Computed values

Formula	Space group	Method	Remark	Mg2Zn4Se5Te–Mg2Zn4S5Te mixing energy (Cm endmembers as reference) [meV/atom]
Mg2Zn4SeS4Te	Cm	LDA	doubtful: it includes the strain energy of another functional's geometry	-5.764
Zn4Mg2Se2S3Te	Cm, #8	LDA	doubtful: it includes the strain energy of another functional's geometry	-0.477